Simulation summary

crystal; case; functional; remark; result
the reaction CH3C(C)O* → CH3CO* + C* on Ni(111); -; rev-vdW-DF2; not checked against measurements; reaction energy relative to isolated adsorbed species, without coadsorbate interactions 0.48 eV
*CH2CH(O)CHC → *CHCH(O)CHC + *H over Ir(111); -; r2SCAN+rVV10//rev-vdW-DF2; not checked against measurements; reaction energy relative to isolated adsorbed species, without coadsorbate interactions 0.33 eV
the gas-phase reaction CuCp → Cu + Cp; -; PBE0-D3(BJ); not checked against measurements; "bond dissociation enthalpy at 298 K 211.5 kJ/mol; reaction entropy at 298 K and 1 bar 149 J/(mol K)"
interstitial H in amorphous Ga-Zn-O with an Ga/Zn atomic ratio of 1/5; mean over sites; HSE06 + transition-state theory with r2SCAN prefactors; "a learned potential made the glass; not checked against measurements"; "log10 k_hop(100 °C) in s⁻¹, minimum-E_a H⁺ transfer to a neighbouring O, defect charge +1 3.6; log10 k_hop(250 °C) in s⁻¹, minimum-E_a H⁺ transfer to a neighbouring O, defect charge +1 6.3; log10 k_hop(400 °C) in s⁻¹, minimum-E_a H⁺ transfer to a neighbouring O, defect charge +1 7.8"